Calculated properties

LaCu2Ge2 [I4/mmm] was studied in DFT-PBE, where its density of electronic states g(E) within roughly 0.2 eV on either side of the Fermi level equals 0.268 states/eV per atom.

The (100) surface of Co$_{6}$Pd [C2/m, #12] (t$_{film}$ = 4.2 Å) was studied in vdW-DF-C09, where its density of electronic states g(E) within roughly 0.2 eV on either side of the Fermi level equals 1.095 states/eV per atom, its spin polarization ratio near the Fermi energy equals -71.50 % and its largest atomic spin magnetic moment equals 1.886 Bohr magnetons.

LiAg$_{3}$ [I4/mmm, #139] was studied in PBE+D4, where its density of electronic states g(E) within roughly 0.2 eV on either side of the Fermi level equals 0.278 states/eV per atom and its mean magnitude of the group velocity on the Fermi surface equals 11.12 10⁵ m/s.

The (100) surface of pyrite-type PdSe$_{2}$ (t$_{film}$ = 6.3 Å) was studied in DFT-PBEsol, where its density of electronic states g(E) within roughly 0.2 eV on either side of the Fermi level equals 0.249 states/eV per atom.